Simulation summary

At the ωB97M-V/SMD//B3LYP-D4 with no outer waters level, the formation of [Cu(C3H6NO2)(H2O)] and 3 H2O from [Cu(H2O)4]⁺ and C3H6NO2⁻ in aqueous solution (ligand, in any protonation state: β-alaninate) (remark: this method missed its lab check; the method's mean absolute error on like measurements is 8.1 log units) shows a log10 of the binding constant at 25 °C of 11.3 and a standard Gibbs energy of reaction at 25 °C of -64.8 kJ/mol.
According to LC-ωPBE-D3(BJ)/SMD//B3LYP-D4 with no outer waters, the reaction [Y(H2O)8]³⁺ + SO4²⁻ ⇌ [Y(SO4)(H2O)7]⁺ + H2O in aqueous solution (ligand, in any protonation state: sulfate) (remark: the same calculation in ωB97M-V/SMD missed its lab check; the method's mean absolute error on like measurements is 8.8 log units) has a log10 of the binding constant at 25 °C of 11.6.
According to ωB97M-V/C-PCM//B3LYP-D4 with no outer waters, [Ga(C2H7NO)(H2O)4]³⁺(aq) + C2H7NO(aq) ⇌ [Ga(C2H7NO)(C2H8NO)(OH)(H2O)2]³⁺(aq) + H2O (ligand, in any protonation state: ethanolamine) (remark: the same calculation in ωB97M-V/SMD missed its lab check) has a log10 of the binding constant at 25 °C of 14.0.
At the r²SCAN-D4/SMD//B3LYP-D4 with 12 explicit outer waters level, the aqueous equilibrium [Ir(NH3)5(H2O)]³⁺ + NH3 ⇌ [Ir(NH3)6]³⁺ + H2O (remark: the same calculation in ωB97M-V/SMD missed its lab check; the method's mean absolute error on like measurements is 1.9 log units) shows a log10 of the binding constant at 25 °C of 6.4.
According to ωB97M-V/C-PCM//B3LYP-D4 with no outer waters, the aqueous equilibrium [Co(HO2)2(H2O)3] + HO2⁻ ⇌ [Co(HO2)3(H2O)3]⁻ (ligand, in any protonation state: peroxide) (remark: the same calculation in ωB97M-V/SMD missed its lab check) has a log10 of the binding constant at 25 °C of 9.6.
According to ωB97M-V/SMD//B3LYP-D4 with no outer waters, the anation of aqueous [MoCl(H2O)5]²⁺ by Cl⁻ yielding [MoCl2(H2O)4]⁺ + H2O (remark: this method missed its lab check; the method's mean absolute error on like measurements is 8.1 log units) has a log10 of the binding constant at 25 °C of 11.3 and a standard Gibbs energy of reaction at 25 °C of -64.3 kJ/mol.
According to r²SCAN-D4/SMD//B3LYP-D4 with no outer waters, [Mn(H2O)6]²⁺ + NH2OH ⇌ [Mn(NH2OH)(H2O)5]²⁺ + H2O in water (ligand, in any protonation state: hydroxylamine) (remark: the same calculation in ωB97M-V/SMD missed its lab check; the method's mean absolute error on like measurements is 8.8 log units) has a log10 of the binding constant at 25 °C of 1.3.
According to LC-ωPBE-D3(BJ)/SMD//B3LYP-D4 with no outer waters, the formation of [Mn(HO2)3(H2O)3]⁻ from [Mn(HO2)2(H2O)4] and HO2⁻ in aqueous solution with release of H2O (ligand, in any protonation state: peroxide) (remark: the same calculation in ωB97M-V/SMD missed its lab check; the method's mean absolute error on like measurements is 8.8 log units) has a log10 of the binding constant at 25 °C of 4.6.
At the ωB97M-V/SMD//B3LYP-D4 with 12 explicit outer waters level, the reaction [In(H2O)6]³⁺ + C6H12NO4⁻ ⇌ [In(C6H12NO4)(H2O)3]²⁺ + 3 H2O in aqueous solution (ligand, in any protonation state: bicinate) (remark: this method missed its lab check; the method's mean absolute error on like measurements is 1.8 log units) shows a log10 of the binding constant at 25 °C of 11.1 and a standard Gibbs energy of reaction at 25 °C of -63.4 kJ/mol.
At the ωB97M-V/SMD//B3LYP-D4 with no outer waters level, the anation of [CdF(H2O)5]⁺ by F⁻ to yield [CdF2(H2O)4] and H2O in aqueous medium (remark: this method missed its lab check; the method's mean absolute error on like measurements is 8.1 log units) shows a log10 of the binding constant at 25 °C of 9.3 and a standard Gibbs energy of reaction at 25 °C of -53.1 kJ/mol.
At the ωB97M-V/SMD//B3LYP-D4 with no outer waters level, the displacement of 2 H2O from [La(HO2)(H2O)7]²⁺(aq) by HO2⁻(aq) to form [La(HO2)2(H2O)5]⁺(aq) (ligand, in any protonation state: peroxide) (remark: this method missed its lab check; the method's mean absolute error on like measurements is 8.1 log units) shows a log10 of the binding constant at 25 °C of 7.8 and a standard Gibbs energy of reaction at 25 °C of -44.6 kJ/mol.
According to ωB97M-V/SMD//B3LYP-D4 with no outer waters, the aqueous equilibrium [Ru(H2O)6]³⁺ + C3H6NO2⁻ ⇌ [Ru(C3H6NO2)(H2O)4]²⁺ + 2 H2O (ligand, in any protonation state: L-alaninate) (remark: this method missed its lab check; the method's mean absolute error on like measurements is 8.1 log units) has a log10 of the binding constant at 25 °C of 29.0 and a standard Gibbs energy of reaction at 25 °C of -165.6 kJ/mol.
At the r²SCAN-D4/SMD//B3LYP-D4 with no outer waters level, the aqueous complexation reaction [Al(H2O)6]³⁺ + H2PO2⁻ = [Al(H2PO2)(H2O)5]²⁺ + H2O (ligand, in any protonation state: hypophosphite) (remark: the same calculation in ωB97M-V/SMD missed its lab check; the method's mean absolute error on like measurements is 8.8 log units) shows a log10 of the binding constant at 25 °C of 13.5.
At the ωB97M-V/SMD//B3LYP-D4 with 12 explicit outer waters plus a DLPNO-CCSD(T) correction found without them level, the reaction [Ga(H2O)6]³⁺ + C3H6NO3⁻ ⇌ [Ga(C3H6NO3)(H2O)4]²⁺ + 2 H2O in aqueous solution (ligand, in any protonation state: L-serinate) (remark: the same calculation in ωB97M-V/SMD missed its lab check; the method's mean absolute error on like measurements is 2.3 log units) shows a log10 of the binding constant at 25 °C of 11.9.
At the ωB97M-V/C-PCM//B3LYP-D4 with no outer waters level, the anation of [CdCl(H2O)5]⁺ by Cl⁻ to yield [CdCl2(H2O)4] and H2O in aqueous medium (remark: the same calculation in ωB97M-V/SMD missed its lab check) shows a log10 of the binding constant at 25 °C of 7.5.
At the r²SCAN-D4/SMD//B3LYP-D4 with 12 explicit outer waters level, the aqueous equilibrium [Cd(H2O)7]²⁺ + C2O4²⁻ ⇌ [Cd(C2O4)(H2O)4] + 3 H2O (ligand, in any protonation state: oxalate) (remark: the same calculation in ωB97M-V/SMD missed its lab check; the method's mean absolute error on like measurements is 1.9 log units) shows a log10 of the binding constant at 25 °C of 6.3.
According to ωB97M-V/SMD//B3LYP-D4 with 12 explicit outer waters plus a DLPNO-CCSD(T) correction found without them, the formation of [Zn(CH3O3S)(H2O)5]⁺ from [Zn(H2O)6]²⁺ and CH3O3S⁻ with release of H2O in aqueous solution (ligand, in any protonation state: methanesulfonate) (remark: the same calculation in ωB97M-V/SMD missed its lab check; the method's mean absolute error on like measurements is 2.3 log units) has a log10 of the binding constant at 25 °C of 1.3.
At the ωB97M-V/SMD//B3LYP-D4 with no outer waters level, the displacement of 2 H2O from [Cd(H2O)7]²⁺(aq) by C5H7O2⁻(aq) to form [Cd(C5H7O2)(H2O)5]⁺(aq) (ligand, in any protonation state: acetylacetonate) (remark: this method missed its lab check; the method's mean absolute error on like measurements is 8.1 log units) shows a log10 of the binding constant at 25 °C of 9.2 and a standard Gibbs energy of reaction at 25 °C of -52.8 kJ/mol.
According to r²SCAN-D4/SMD//B3LYP-D4 with 12 explicit outer waters, the anation of [CrCl2(H2O)4]⁺ by Cl⁻ to yield [CrCl3(H2O)3] and H2O in aqueous medium (remark: the same calculation in ωB97M-V/SMD missed its lab check; the method's mean absolute error on like measurements is 1.9 log units) has a log10 of the binding constant at 25 °C of -3.3.
At the PBE0-D3(BJ)/SMD//B3LYP-D4 with 12 explicit outer waters level, the aqueous equilibrium [Zn(H3SiO4)(H2O)5]⁺ + H3SiO4⁻ ⇌ [Zn(H3SiO4)2(H2O)3] + 2 H2O (ligand, in any protonation state: silicate) (remark: the same calculation in ωB97M-V/SMD missed its lab check; the method's mean absolute error on like measurements is 2.2 log units) shows a log10 of the binding constant at 25 °C of 4.4.
According to ωB97M-V/C-PCM//B3LYP-D4 with no outer waters, the displacement of H2O from [CoCl4(H2O)2]⁻ by Cl⁻ to form [CoCl5(H2O)]²⁻ in water (remark: the same calculation in ωB97M-V/SMD missed its lab check; a closed shell was kept, though an open one is lower; a structure keeps a stray imaginary mode; a species may have a lower form) has a log10 of the binding constant at 25 °C of -1.4.
According to PBE0-D3(BJ)/SMD//B3LYP-D4 with 12 explicit outer waters, the anation of aqueous [YF(H2O)7]²⁺ by F⁻ yielding [YF2(H2O)6]⁺ + H2O (remark: the same calculation in ωB97M-V/SMD missed its lab check; the method's mean absolute error on like measurements is 2.2 log units) has a log10 of the binding constant at 25 °C of 2.5.
According to PBE0-D3(BJ)/SMD//B3LYP-D4 with no outer waters, the reaction [In(H2O)6]³⁺ + C2H3O3⁻ ⇌ [In(C2H3O3)(H2O)4]²⁺ + 2 H2O in aqueous solution (ligand, in any protonation state: glycolate) (remark: the same calculation in ωB97M-V/SMD missed its lab check; the method's mean absolute error on like measurements is 8.8 log units) has a log10 of the binding constant at 25 °C of 9.9.
At the ωB97M-V/SMD//B3LYP-D4 with no outer waters level, [Sr(H2O)9]²⁺ + C4H4O6²⁻ = [Sr(C4H4O6)(H2O)7] + 2 H2O (aqueous) (ligand, in any protonation state: L-tartrate) (remark: this method missed its lab check; the method's mean absolute error on like measurements is 8.1 log units) shows a log10 of the binding constant at 25 °C of 3.3 and a standard Gibbs energy of reaction at 25 °C of -18.6 kJ/mol.
At the LC-ωPBE-D3(BJ)/SMD//B3LYP-D4 with no outer waters level, the formation of [Co(C2H2N3)(H2O)5]⁺ from [Co(H2O)6]²⁺ and C2H2N3⁻ with release of H2O in aqueous solution (ligand, in any protonation state: 1,2,3-triazole) (remark: the same calculation in ωB97M-V/SMD missed its lab check; the method's mean absolute error on like measurements is 8.8 log units) shows a log10 of the binding constant at 25 °C of 10.3.
According to r²SCAN-D4/SMD//B3LYP-D4 with no outer waters, the displacement of one H2O from [Co(H2O)6]²⁺(aq) by SO3²⁻(aq) to form [Co(SO3)(H2O)5](aq) (ligand, in any protonation state: sulfite) (remark: the same calculation in ωB97M-V/SMD missed its lab check; the method's mean absolute error on like measurements is 8.8 log units) has a log10 of the binding constant at 25 °C of 17.2.
According to r²SCAN-D4/SMD//B3LYP-D4 with 12 explicit outer waters, the reaction [Cu(H2O)6]²⁺ + Br⁻ ⇌ [CuBr(H2O)4]⁺ + 2 H2O in aqueous solution (remark: the same calculation in ωB97M-V/SMD missed its lab check; the method's mean absolute error on like measurements is 1.9 log units) has a log10 of the binding constant at 25 °C of 3.0.
According to r²SCAN-D4/SMD//B3LYP-D4 with no outer waters, the displacement of one H2O from [Cu(H2O)6]²⁺(aq) by C4H4O4²⁻(aq) to form [Cu(C4H4O4)(H2O)5](aq) (ligand, in any protonation state: succinate) (remark: the same calculation in ωB97M-V/SMD missed its lab check; the method's mean absolute error on like measurements is 8.8 log units) has a log10 of the binding constant at 25 °C of 17.7.
At the r²SCAN-D4/SMD//B3LYP-D4 with 12 explicit outer waters level, the aqueous equilibrium [CeF5(H2O)]²⁻ + F⁻ ⇌ [CeF6]³⁻ + H2O (remark: the same calculation in ωB97M-V/SMD missed its lab check; the method's mean absolute error on like measurements is 1.9 log units; Ce's f orbital was held fixed, which can move it by several kJ/mol) shows a log10 of the binding constant at 25 °C of 0.6.
At the PBE0-D3(BJ)/SMD//B3LYP-D4 with no outer waters level, the displacement of one H2O from [Ru(H2O)6]²⁺(aq) by SO4²⁻(aq) to form [Ru(SO4)(H2O)5](aq) (ligand, in any protonation state: sulfate) (remark: the same calculation in ωB97M-V/SMD missed its lab check; the method's mean absolute error on like measurements is 8.8 log units; a structure keeps a stray imaginary mode) shows a log10 of the binding constant at 25 °C of 12.6.
According to ωB97M-V/SMD//B3LYP-D4 with no outer waters, the aqueous complexation reaction [Y(H2O)8]³⁺ + H3SiO4⁻ = [Y(H3SiO4)(H2O)7]²⁺ + H2O (ligand, in any protonation state: silicate) (remark: this method missed its lab check; the method's mean absolute error on like measurements is 8.1 log units) has a log10 of the binding constant at 25 °C of 11.9 and a standard Gibbs energy of reaction at 25 °C of -68.1 kJ/mol.
According to PBE0-D3(BJ)/SMD//B3LYP-D4 with 12 explicit outer waters, the aqueous equilibrium [Pd(H2O)4]²⁺ + C5H7O2⁻ ⇌ [Pd(C5H7O2)(H2O)2]⁺ + 2 H2O (ligand, in any protonation state: acetylacetonate) (remark: the same calculation in ωB97M-V/SMD missed its lab check; the method's mean absolute error on like measurements is 2.2 log units; a structure keeps a stray imaginary mode) has a log10 of the binding constant at 25 °C of 17.0.